Simulation summary

| Crystal | Case | Functional | Remark | 0 K thermochemical threshold energy [eV] |
|---|---|---|---|---|
| the gas-phase dissociative ionization e⁻ + SiH3SiH → SiH⁺ + SiH3 + 2 e⁻ | - | ωB97M-V//ωB97X-D3(BJ) | not checked against measurements | 10.41 |
| the gas-phase dissociative ionization e⁻ + TaF5(NCMe) → TaF4(NCMe) + F⁺ + 2 e⁻ | NCMe: acetonitrile | ωB97M-V//ωB97X-D3(BJ) | not checked against measurements | 23.63 |
| gas-phase dissociative electron attachment e⁻ + AlEt2Cl → AlEt2 + Cl⁻ | - | B2GP-PLYP-D3(BJ)//ωB97X-D3(BJ) | not checked against measurements | 1.71 |
| the gas-phase dissociative ionization e⁻ + InMe(NEtMe) → InMe + NEtMe⁺ (rearranged) + 2 e⁻ | - | ωB97M-V//ωB97X-D3(BJ) | not checked against measurements | 6.22 |
| the gas-phase dissociative ionization e⁻ + (CF3CO)2O → CF3CO2⁺ (as loosely held pieces) + CF3CO + 2 e⁻ | parent molecule: trifluoroacetic anhydride | PBE0-D3(BJ)//ωB97X-D3(BJ) | - | 11.39 |
| gas-phase ion-pair formation e⁻ + 1,2,4,5-C6H2F4 → C6HF4⁺ (SMILES Fc1[c]c(F)c(F)cc1F) + H⁻ + e⁻ | parent molecule: 1,2,4,5-tetrafluorobenzene | r2SCAN-D4//ωB97X-D3(BJ) | not checked against measurements; a ground state's spin is unsure | 13.25 |
| gas-phase dissociative ionization e⁻ + ZnMe(NSi2H6) → ZnMe + NSi2H6⁺ (rearranged) + 2 e⁻ | - | B2GP-PLYP-D3(BJ)//ωB97X-D3(BJ) | not checked against measurements | 9.85 |
| the gas-phase dissociative ionization e⁻ + MoCl4(OtBu) → MoCl3(OtBu)⁺ + Cl + 2 e⁻ | - | ωB97M-V//ωB97X-D3(BJ) | not checked against measurements | 10.19 |
| the gas-phase dissociative electron attachment e⁻ + W(CO)(NO) → W(CO) + NO⁻ | - | r2SCAN-D4//ωB97X-D3(BJ) | not checked against measurements; a ground state's spin is unsure | 3.53 |
| gas-phase dissociative electron attachment e⁻ + SiHMeCl → SiMeCl⁻ + H | - | PBE0-D3(BJ)//ωB97X-D3(BJ) | not checked against measurements | 1.56 |
| gas-phase dissociative electron attachment e⁻ + Zr(OtBu)2 → Zr(OtBu) + OtBu⁻ | - | r2SCAN-D4//ωB97X-D3(BJ) | not checked against measurements | 3.29 |
| electron-impact ion-pair formation from gas-phase TaF3(OH) giving TaF2(OH)⁺ and F⁻ | - | ωB97M-V//ωB97X-D3(BJ) | not checked against measurements | 9.90 |
| gas-phase dissociative ionization e⁻ + SeMe(NCO) → Se(NCO)⁺ + CH3 + 2 e⁻ | - | ωB97M-V//ωB97X-D3(BJ) | not checked against measurements | 11.62 |
| electron-induced ionization and fragmentation of an isolated Pt(OAc) molecule into atomic platinum and a rearranged OAc⁺ ion (2 outgoing electrons) | - | r2SCAN-D4//ωB97X-D3(BJ) | not checked against measurements; a ground state's spin is unsure | 10.93 |
| the gas-phase dissociative ionization e⁻ + GaF2Br → GaF2 + Br⁺ + 2 e⁻ | - | CCSD(T)//ωB97X-D3(BJ) | not checked against measurements | 15.28 |
| gas-phase dissociative ionization e⁻ + BiMe3 → BiMe2 + CH3⁺ + 2 e⁻ | - | r2SCAN-D4//ωB97X-D3(BJ) | not checked against measurements | 12.13 |
| electron-impact ion-pair formation from gas-phase ZnHI giving ZnH⁺ and I⁻ | - | ωB97M-V//ωB97X-D3(BJ) | not checked against measurements | 8.25 |
| gas-phase electron-impact dissociative ionization MoO2(NH2)2 + e⁻ → NH2⁺ + MoO2(NH2) + 2e⁻ | - | B2GP-PLYP-D3(BJ)//ωB97X-D3(BJ) | not checked against measurements | 14.94 |
| gas-phase dissociative ionization e⁻ + GaMe3(CO) → GaMe3 + CO⁺ + 2 e⁻ | - | PBE0-D3(BJ)//ωB97X-D3(BJ) | not checked against measurements | 14.16 |
| the gas-phase dissociative electron attachment e⁻ + MoCl2Br2 → MoClBr2⁻ + Cl | - | r2SCAN-D4//ωB97X-D3(BJ) | not checked against measurements | 1.23 |
| gas-phase dissociative electron attachment e⁻ + TiCpH3 → TiCpH2⁻ + H | - | CCSD(T)//ωB97X-D3(BJ) | not checked against measurements; some of this molecule's thresholds have a large triples correction | 1.65 |
| gas-phase dissociative electron attachment e⁻ + SnMeF → SnMe + F⁻ | - | r2SCAN-D4//ωB97X-D3(BJ) | not checked against measurements | 1.82 |
| gas-phase dissociative electron attachment e⁻ + AlCl3(NHMe2) → AlCl3⁻ + HNMe2 | - | B2GP-PLYP-D3(BJ)//ωB97X-D3(BJ) | not checked against measurements | 0.58 |
| the gas-phase ion-pair formation e⁻ + MoFCl3 → MoCl3⁺ + F⁻ + e⁻ | - | PBE0-D3(BJ)//ωB97X-D3(BJ) | not checked against measurements | 10.31 |